When a neutral O interstitial in CdO [Fm-3m] (32-atom cell, O-rich) is calculated with DFT-LDA (remark: doubtful: it includes the strain energy of another functional's geometry), the energy of formation is 0.67 eV.
When MnIr4 [I4/m] is calculated with r2SCAN+SOC (remark: not the ground state), the DOS within ~0.4 eV of E_F is 0.815 states/eV per atom, the highest spin moment of any atom is 3.571 μ_B and the max. abs. orbital moment on a single atom is 0.083 μ_B.
When Cu3InTiSe4 [P-43m] is calculated with WC, the hole eff. mass (directional harmonic avg.) is 0.685 m0.
When the (100) surface of Pd7In [I4/mmm] (7.8 Å film) is calculated with DFT (PBEsol), the DOS within ~0.2 eV of E_F is 1.309 states/eV per atom.
We ran DFT (PBEsol) on B substituting for Se (site 1 of 2) in Sc8As3PSe4 [R-3m] (1 in 8) and found that its energy of substitution is 3.30 eV.
When Ni2Rh2Pd [Immm] is calculated with HSE06 hybrid DFT (remark: doubtful: the cell isn't fully relaxed), the computed band gap E_g is 0.00 eV.
We ran HSE06 hybrid DFT on Cu_i[0] in Zn7S4Te3 [R3m] (42-atom supercell) and found that its computed occupied-unoccupied gap is 0.000 eV.
We ran PET-OMAD-S (machine-learned potential) on CdAl4AsP3S [Pm] and found that its formation energy is -0.56 eV atom⁻¹.
We ran r2SCAN meta-GGA on Lu_Sn in alpha-PbO2-type tin dioxide [Pbcn] (12.5% Lu doping) and found that its a is 4.780 Å, its lattice constant b is 5.780 Å, its cell parameter along the c axis is 5.276 Å, its mean dopant-site bond length (CN = 6) is 2.184 Å and its volumetric strain based on volume per atom is 2.371 %.
We ran r2SCAN meta-GGA on KV2Br2Cl4 [C2] and found that its formation energy is -1.72 eV atom⁻¹.
We ran DFT (PBEsol) on Mg3LaY2Zn6In3 [C2] and found that its formation energy is -0.32 eV atom⁻¹.
When BaNiSi [P4/nmm] is calculated with DFT (PBEsol), the formation energy is -0.53 eV atom⁻¹.